Computed values

r²SCAN+rVV10//rev-vdW-DF2 run on reaction Ru(PhEt)(chd)* → Ru(chd)* + PhEt* on Ru(0001) precovered with 1.3 PhEt per nm², 1.59 nm² cell, PhEt: ethylbenzene, chd: 1,3-cyclohexadiene (remark: the same calculation in rev-vdW-DF2 missed its lab check on clean surfaces' barriers; any barrier to entering the layer is left out; the saddle is mainly another motion than the bond's breaking) finished: energy of the transition state relative to the gas-phase reactant = -0.45 eV